rock-salt hafnium monocarbide; DFT (PBEsol); lattice constant a: 4.605 Å; density: 12.96 g/cm³; mean distance to the nearest neighbour: 2.302 Å; shortest distance from Hf to its first shell of neighbours: 2.302 Å; longest distance from Hf to its first shell of neighbours: 2.302 Å [experiment: a = 4.641 Å, density = 12.67 g/cm³ (fcc)]